First-principles data

Within PET-OMAD-S (machine-learned potential), tetragonal Ga4AlSb5 (space group #82) is found to have a formation enthalpy of -0.1 eV/atom.
Within r2SCAN, tetragonal In2GeO (space group #122) is found to have a formation enthalpy of -0.6 eV/atom.
orthorhombic LuScO2BrCl (space group #25) was studied in r2SCAN+D3(BJ), where its calculated density equals 4.979 g/cc, its average distance from each atom to its closest neighbor equals 2.294 Å, its a-axis lattice constant equals 3.589 Å, its lattice parameter b equals 4.012 Å, its unit cell dimension c equals 8.506 Å and its mean distance between the oxygen site and the 4 closest atoms equals 2.159 Å.
Within GAM, orthorhombic Co4Pd (space group #71) is found to have a formation enthalpy of 0.1 eV/atom.
Within PBEsol, rhombohedral SrRhCl6 (space group #166) is found to have a minimum optical phonon frequency ω_min at the Γ point (imaginary modes negative) of -37.49 cm⁻¹.
half-Heusler HfIrAs (space group F-43m) was studied in r2SCAN0, where its volume per atom equals 19 Å3/atom.
tetragonal Hf2Ge (space group #140) was studied in PET-MAD-S 1.6 (machine-learned potential), where its minimum optical phonon frequency ω_min at the Γ point (imaginary modes negative) equals 82.27 cm⁻¹.
Within HSE12s, tetragonal Ir2Co4AlGa5 (space group #139) is found to have a magnetic moment per atom of 0.5 μB per atom.
Within HSE06, monoclinic Sr4Mg4Si3Ge (space group #6) is found to have an average electron effective mass of 0.39 mₑ.
Within HSE06, tetragonal LaSnN (space group #129) is found to have a formation enthalpy of -0.6 eV/atom.
monoclinic BaPbS2 (space group #6) was studied in PET-OMAD-S (machine-learned potential), where its minimum optical phonon frequency ω_min at the Γ point (imaginary modes negative) equals 47.62 cm⁻¹.
Within HSE06, rhombohedral Pd4Ag (space group #166) is found to have a formation enthalpy of 0.0 eV/atom.
cubic La3AlO (space group #221) was studied in HISS (remark: doubtful), where its density of states within about 0.2 eV of the Fermi energy equals 0.388 states/eV per atom.
hexagonal MgCdZnTe3 (space group #186) was studied in r2SCAN, where its average electron effective mass equals 0.13 mₑ.
rhombohedral barium orthovanadate (space group #166) ([1-100] axis strained uniaxially by -0.75%) was studied in HSE06+BSE (remark: doubtful: the result may have an error that comes from the set-up or the analysis), where its excitation energy of the lowest-lying bright excitonic state equals 4.030 eV.
Within r2SCAN, orthorhombic Cu2Ag (space group #63) (cell parameters taken from Cu2In) is found to have a room-temperature resistivity of 5 μΩ cm.
ScGaZnO4 (space group R3m) (+1.5% biaxial strain in the (0001) plane) was studied in r2SCAN, where its minimum optical phonon frequency ω_min at the Γ point (imaginary modes negative) equals 107.6 cm⁻¹, its ε∞ (isotropic average) equals 4.066, its long-wavelength refractive index n∞ averaged over polarisation directions equals 2.016 and its birefringence (ne − no) equals -0.035.
tetragonal Sb2CrO2Se3 (space group #139) was studied in LDA, where its calculated energy band gap equals 0.0 eV.
half-Heusler ZrPtPb was studied in MS2, where its volume per atom equals 22 Å3/atom.
Within PET-OMat-S (machine-learned potential), tetragonal Cs2CaMgAs2 (space group #115) is found to have a volume per atom of 35 Å3/atom.
Fr2AsOCl3F2 (space group Cm) was studied in PBEsol, where its volume per atom equals 27 Å3/atom.
Within HSE06, tetragonal BeCu2GeTe4 (space group #121) (remark: doubtful) is found to have a calculated energy band gap of 0.3 eV.
Within QSGW, HfSeH2 (space group R3m) (-0.75% biaxial strain in the (0001) plane) is found to have a calculated energy band gap of 1.5 eV.
orthorhombic YMnNiGe2 (space group #22) was studied in HSE06 (remark: doubtful), where its volume per atom equals 17 Å3/atom.